1. Mo(110) (clean) vs. a-SiO2 (4.1 OH nm⁻²), initial uptake of MoCl5 after the inhibitor benzotriazole (100 Pa; a full layer wherever it stays), 10 Pa precursor partial pressure: transition-state theory on r²SCAN+rVV10 (no better than guessing on published processes) (remark: this method missed its lab check on sticking probabilities; first steps on ideal surfaces, not a film's selectivity; one patch of a glass that a learned potential made; the slab has a lower form; this approach missed its lab check on selectivity; uptake on Mo(110) may be too high; uptake on SiO2 may be too low) log10 of the Mo(110)/SiO2 uptake rate ratio at 250 °C 4.2, log10 of the Mo(110)/SiO2 uptake rate ratio at 400 °C 4.3